Computed values

According to HSE06 on r²SCAN geometries, a Zn atom (bonded to 4 O and 1 H; to 4 O without the defect; 1.78 Å from the defect) at interstitial H (charge -1; as H on metal; nearest metals Ga at 1.6 Å, Zn at 1.8 Å, Ga at 3.1 Å, In at 3.2 Å and Ga at 3.3 Å) in amorphous In-Ga-Zn-O (In:Ga:Zn = 1:3:2) (remark: such values missed their lab check; a learned potential made the glass; usually not the lowest form at this charge) has a ⁶⁷Zn quadrupole coupling constant (C_Q) of 14.8 MHz. At the LAK on r²SCAN geometries level, a Zn atom (bonded to 4 O; 3.11 Å from the defect) at interstitial H (charge -1; as a hydroxyl; nearest metals Zn at 2.4 Å, Zn at 2.5 Å, In at 2.7 Å, In at 3.0 Å and Zn at 3.1 Å) in amorphous In-Ga-Zn-O (In:Ga:Zn = 5:1:3) (remark: such values missed their lab check; a learned potential made the glass; it may ionize in a larger cell; metals trap two of the electrons, and in HSE06 such forms are almost never as stable as charge +1) shows a ⁶⁷Zn quadrupole coupling constant (C_Q) of 15.4 MHz. At the r2SCAN level, a Zn atom (bonded to 4 O at 1.91 to 2.00 Å) in amorphous Ga-Zn oxide (Ga:Zn = 1:2) (defect-free, quenched sample 3) (remark: such values missed their lab check; a learned potential made the glass) shows a ⁶⁷Zn quadrupole coupling constant (C_Q) of 14.9 MHz and an asymmetry parameter of the nuclear quadrupole interaction of 0.52. At the r2SCAN level, a Zn atom (bonded to 4 O; 3.82 Å from the defect) at an O vacancy (charge 0; the missing O was bonded to 4 Zn; nearest metals Zn at 1.6 Å, Zn at 1.8 Å, Zn at 1.8 Å, Zn at 2.2 Å and Zn at 2.7 Å) in amorphous ternary oxide containing indium and zinc in a mole ratio of 1 to 5 (remark: such values missed their lab check; a learned potential made the glass; it may ionize in a larger cell; the sign means little, as η is near 1) shows a ⁶⁷Zn quadrupole coupling constant (C_Q) of -22.8 MHz and an asymmetry parameter of the nuclear quadrupole interaction of 0.91. According to r2SCAN, a Zn atom (bonded to 5 O; 3.00 Å from the defect) at interstitial H (charge +1; as a hydroxyl; nearest metals In at 2.4 Å, Zn at 2.4 Å, In at 2.7 Å, Zn at 2.7 Å and In at 2.7 Å) in amorphous ternary oxide containing indium and zinc in a mole ratio of 1 to 1 (remark: such values missed their lab check; a learned potential made the glass) has a ⁶⁷Zn quadrupole coupling constant (C_Q) of -34.1 MHz and an asymmetry parameter of the nuclear quadrupole interaction of 0.65. At the LAK on r²SCAN geometries level, a Zn atom (bonded to 4 O; 2.77 Å from the defect) at interstitial H (charge +1; as a hydroxyl; nearest metals Zn at 2.2 Å, Zn at 2.4 Å, Ga at 2.4 Å, In at 2.7 Å and Zn at 2.8 Å) in amorphous In-Ga-Zn-O (In:Ga:Zn = 1:3:6) (remark: such values missed their lab check; a learned potential made the glass) shows a ⁶⁷Zn quadrupole coupling constant (C_Q) of -15.4 MHz. At the HSE06 on r²SCAN geometries level, a Zn atom (bonded to 4 O; 3.94 Å from the defect) at interstitial H (charge -1; as a hydroxyl; nearest metals Zn at 2.3 Å, Zn at 2.4 Å, Zn at 2.7 Å, In at 2.7 Å and In at 3.0 Å) in amorphous ternary oxide containing indium and zinc in a mole ratio of 2 to 1 (remark: such values missed their lab check; a learned potential made the glass; it may ionize in a larger cell; metals trap two of the electrons, and in HSE06 such forms are almost never as stable as charge +1) shows a ⁶⁷Zn quadrupole coupling constant (C_Q) of 23.3 MHz. According to LAK on r²SCAN geometries, a Zn atom (bonded to 4 O; 3.29 Å from the defect) at an O vacancy (charge +2; the missing O was bonded to 4 In; nearest metals In at 2.2 Å, In at 2.4 Å, In at 2.5 Å, In at 2.8 Å and Zn at 3.3 Å) in amorphous In-Ga-Zn-O (In:Ga:Zn = 3:1:1) (remark: such values missed their lab check; a learned potential made the glass; includes a lasting rearrangement of the glass) has a ⁶⁷Zn quadrupole coupling constant (C_Q) of -13.3 MHz.